Calculated properties

With vdW-DF, we obtain for a (11-20) slab of AlGaMgO4 in R3m (t_film = 7.9 Å) a calculated direct band gap of 2.583 eV.
With HSE06@PBE, we obtain for the (010) surface of K4HfCS6 in Imm2 (5.7 Å film) a calculated direct band gap of 3.035 eV.